Calculated properties

Within ωB97M-V//r²SCAN+rVV10, the reaction O-AlMe(OiPr)* + O → O-Al(OiPr)(CH2)* + OH (hydrogen abstraction by a radical; following O-H* + AlMe2(OiPr) → O-AlMe(OiPr)* + CH4; the grafted Al is bonded to one O and one OH of the surface) on α-cristobalite SiO2(101) with 4.9 single silanols per nm² (1.63 nm² cell) (remark: not checked against measurements) is found to have an E_ads before reaction (negative = bound) of -0.02 eV, a reaction energy ΔE, separated reactants → separated products of -0.02 eV, a reaction energy excluding product desorption (separated reactants to adsorbed products) of -0.18 eV and a desorption energy E_des (gaseous product) of 0.16 eV. Within transition-state theory on HSE06-D3(BJ)//r²SCAN+rVV10, the reaction O-H* + BuCN → O-(BuCN·H)* (BuCN = pentanenitrile) on a-HfO₂ (6.7 OH/nm²) (1.19 nm² periodic slab, gas held at 10 Pa) (remark: r2SCAN+rVV10 missed its lab check on sticking probabilities; one patch of a glass that a learned potential made; the product can fall back, so it assumes a further step that takes 1 s) is found to have a log10 of the net rate per site in s⁻¹ at 150 °C, ignoring competing reactions of -5.1, a log10 of the net rate per site in s⁻¹ at 250 °C, ignoring competing reactions of -4.6, a log10 of the net rate per site in s⁻¹ at 350 °C, ignoring competing reactions of -5.9 and a log10 of the net rate per site in s⁻¹ at 450 °C, ignoring competing reactions of -7.3. Within r2SCAN, the β polymorph of Ga₂O₃ (C2/m) with 9.5×10²⁰ silicon atoms per cm³ in place of 2.5% of its gallium atoms (charge-neutral periodic doping, site bonded to 4 oxygen atoms, cell fixed to the undoped r2SCAN lattice, no spin-orbit interaction) (remark: the same calculation in HSE06 missed its lab check) is found to have an optical effective mass along a of the undoped host in the rigid-band approximation at the same electron concentration of 0.436 mₑ, an optical effective mass along b of the undoped host in the rigid-band approximation at the same electron concentration of 0.424 mₑ and an optical (conductivity) effective mass of electrons in the c* direction (undoped host, RBA, same carrier density) of 0.417 mₑ. Within r2SCAN, an O atom (neighbours Ga at 1.89 Å (which has 3 O), Zn at 2.03 Å (4 O), Ga at 2.10 Å (5 O), In at 2.28 Å (6 O); 2.68 Å from the defect) at an O vacancy (charge +1; the missing O was bonded to 1 In, 1 Ga and 2 Zn; nearest metals Ga at 1.7 Å, In at 2.4 Å, Zn at 2.4 Å, Zn at 2.9 Å and Zn at 3.4 Å) in amorphous InGaZnO₄ cooled from the melt at 270 K/ps (remark: not checked against measurements; a learned potential made the glass; the structure isn't a minimum in HSE06; this form is never the stable one in HSE06) is found to have a ¹⁷O isotropic hfcc of -44.2 MHz, a ¹⁷O HFC tensor principal value of least magnitude of -34.6 MHz, an intermediate-magnitude principal value of the ¹⁷O hyperfine tensor of -34.9 MHz and a principal ¹⁷O hyperfine coupling constant of largest magnitude of -63.2 MHz. A C_Ga center in GaAs (each chemical potential set to the energy per atom of the pure element) was studied in r²SCAN with HSE06 band edges (remark: not checked against measurements), where its defect formation energy with E_F halfway between the VBM and CBM equals 4.95 eV and its most stable charge state with the Fermi level at midgap equals 1 e. Within r2SCAN, cleavage through a sheet of Cr on Al sites in the (111) plane of Al [Fm-3m, No. 225] (Cr coverage 3.63 atoms nm⁻² or 1 per 4 primitive 1×1 cells, no net cell charge, cleavage through a 2.30 Å interlayer gap) is found to have an unrelaxed separation energy at an opening displacement of 0.25 Å of 0.167 J m-2, an unrelaxed separation energy at an opening displacement of 0.45 Å of 0.437 J m-2, an unrelaxed separation energy at an opening displacement of 0.5 Å of 0.510 J m-2, an unrelaxed separation energy at an opening displacement of 0.65 Å of 0.725 J m-2, an unrelaxed separation energy at an opening displacement of 0.9 Å of 1.039 J m-2 and an unrelaxed separation energy at an opening displacement of 1.4 Å of 1.470 J m-2. Si₃H₈* → SiH₃SiH₂SiH₂* + H* on Si-terminated CoSi₂(111) with 16.1 Si/nm² preadsorbed (surface cell area 1.12 nm²) was studied in harmonic transition-state theory on RPBE//rev-vdW-DF2 (remark: the reactant is unbound in this method, so this means little), where its log10 of the forward rate constant in s⁻¹ at 200 °C equals 5.4, its log10 of the forward rate constant in s⁻¹ at 300 °C equals 6.6 and its log10 of the forward rate constant in s⁻¹ at 400 °C equals 7.4. Within r²SCAN on r²SCAN+rVV10 geometries, an F atom (in ClF, which has no bond to the surface; bonded to Cl; accepting an H bond from N) of reacted ClF3 (split into ClF2 (with no bond to the surface) and F (on N)) on β-Si3N4(0001) with 6.0 NH2 and 6.0 NH per nm² (coverage 0.67 per nm²) (remark: other products may be lower) is found to have a Bader charge on F in the ground state of -0.51 e. Within ωB97M-V/SMD//B3LYP-D4 with no outer waters, [WO₂(HPO₄)(OH)₂(H₂O)]²⁻ dissolved in water (distorted octahedral, singlet, ligand bound by 1 phosphoryl O, protonated at phosphoryl O; ligand, in any protonation state: phosphate) is found to have a highest occupied molecular orbital (HOMO) energy of -9.752 eV, a LUMO energy (may be a diffuse state) of 0.874 eV, a gas-to-solution transfer energy (continuum solvent model) of -818.7 kJ/mol and a dipole moment (origin at the center of mass) of 11.54 D. an isolated pair of neutral Rb and Xe atoms (lowest electronic state found, spin-unrestricted) was studied in scalar-relativistic r²SCAN, where its excess of α over β electrons at an interatomic distance of 0.7 Å equals 1, its excess of α over β electrons at an interatomic distance of 0.8 Å equals 1, its excess of α over β electrons at an interatomic distance of 0.9 Å equals 1, its excess of α over β electrons at an interatomic distance of 1 Å equals 1, its excess of α over β electrons at an interatomic distance of 1.1 Å equals 3 and its excess of α over β electrons at an interatomic distance of 1.2 Å equals 3. Within TASK on r²SCAN+rVV10 geometries, an orthorhombic (Pca2_1) Hf₀.₅Zr₀.₅O₂(001) ferroelectric capacitor with W(110) electrodes at zero bias (8 cation planes thick, ordered alloy, bcc W strained to fit the film, abrupt single-domain model, polarization counted from cubic fluorite, with Ti in place of all the outermost cations at its top interface, at the bottom electrode) (remark: the same calculation in r2SCAN+rVV10 missed its lab check; includes any change in the interface's bonding) is found to have a ferroelectric modulation of the electron barrier height (polarisation away from minus towards the electrode) of -0.31 eV. Within r2SCAN, P at the (10-13)[1-210] symmetric tilt grain boundary in hcp Ru (most stable site, one solute atom per 0.67 nm²) is found to have a nearest Ru neighbour distance from the P solute of 2.41 Å, a QTAIM charge of the P solute of -0.35 e and a Voronoi atomic volume of segregated P of 13.6 Å^3. Within r2SCAN, a Ga atom (with a share of the trapped electrons; neighbours O at 1.90, 1.93, 2.08 and 2.19 Å; nearest metal Ga at 2.42 Å; 1.79 Å from the defect) at an O vacancy (charge 0; the missing O was bonded to 3 Ga; nearest metals Ga at 1.3 Å, Ga at 1.8 Å, Ga at 1.9 Å, Ga at 3.2 Å and Ga at 3.4 Å) in amorphous Ga2O3 (remark: not checked against measurements; a learned potential made the glass; includes a lasting rearrangement of the glass; with the core hole its sign may differ) is found to have an initial-state Ga 1s binding energy relative to the average for gallium in the defect-free film of 0.27 eV and an initial-state Ga 1s core-level binding energy shift relative to the same atom in the defect-free structure of 0.08 eV. Within RPBE//r²SCAN+rVV10, nickel (111) surface, bare before adsorption, with 9.6 × 10¹⁴ Cl atoms/cm² adsorbed (0.62 nm² surface cell) (remark: its electronic state is in doubt; r2SCAN+rVV10 missed its lab check on level shifts) is found to have a work function Φ of 5.23 eV and a Δφ vs. the unmodified surface of 0.31 eV. AlCl3 adsorbed on bare TiN(100) (coverage 0.86 per nm², intact) was studied in rev-vdW-DF2 (remark: the same calculation in r2SCAN+rVV10 missed its lab check; counts from the monomer, though the vapour can be largely dimers), where its adsorption energy, defined as E(adsorbate/surface) − E(surface) − E(free adsorbate) equals -2.64 eV. Within r²SCAN+rVV10//rev-vdW-DF2, Rh(CH3C(O)CHC(CH2)O)(acac)2 adsorbed on Si-terminated MnP-type RhSi(011) (axes b < a < c) (acac: acetylacetonate) (remark: the same calculation in rev-vdW-DF2 missed its lab check) is found to have a formation energy relative to Rh(s), CH₄(g), H₂O(g) and H₂(g) of 14.78 eV.